Simulation summary

Q: What does WC give for Pb substituting for Na (4-fold site) in Na2Ga2O2SSe (space group Pm) (1 in 8)?
A: The net spin magnetisation per cell is 1 μB and the largest on-site spin moment is 0.562 μB.

Task: estimate the DFT-PBEsol result for neutral antisite Al on the Nb sublattice in TaNbCu3Al3 (space group P4mm) (periodic cell with 32 atoms).
Answer: electronic density of states near the Fermi level (within about 0.4 eV) 0.484 states/eV per atom

Task: estimate the WC result for the (100) surface of LaAu2Ag2 (space group I4/mmm) (8.0 Å film).
Answer: work function φ 3.41 eV

Q: What does DFT-r2SCAN give for the (110) surface of Ag2CuAl (space group P4mm) (6.4 Å film)?
A: The mean NN distance is 2.572 Å, the separation of the film's two opposite outermost atomic planes is 4.320 Å and the minimum interatomic distance is 2.431 Å.